low quartz (SiO2), pair made of interstitial oxygen and interstitial oxygen (O_i–O_i), charge state +1, slightly distorted from C2 to C1 symmetry
functional: HSE06 at r²SCAN's lattice
oxygen–oxygen bond distance in the defect centre: 1.139 Å

Ru(0001)-(1×1)-H with H in all fcc hollows, O atom (bonded to O, and to 2 Ru of the surface) of intact adsorbed O2, adsorbed at a surface density of 0.99 × 10¹⁴ per cm²
functional: r²SCAN+rVV10
remark: at best metastable, as a reacted form is lower; a bond of the surface opens
O-O bond distance: 1.40 Å
minimum O–Ru bond distance to the substrate: 2.11 Å
length of the longest bond from oxygen to surface ruthenium: 2.12 Å
height relative to the topmost heavy atom of the surface before adsorption: 1.7 Å

bixbyite In2O3 [Ia-3, #206], pair made of interstitial oxygen and interstitial oxygen (O_i–O_i), q = 0, point group C1
functional: RPBE at r²SCAN's lattice
minimum O-O bond distance at the defect site: 1.496 Å
bond length O-O (the 2nd shortest at the defect): 1.499 Å